SnGeHf2Br12 in C2/m, #12; DFT-HSE06 (remark: doubtful: it includes the strain energy of another functional's geometry); excess enthalpy over a mechanical mixture of C2/m SnHfBr6 and C2/m GeHfBr6 0.641 meV atom⁻¹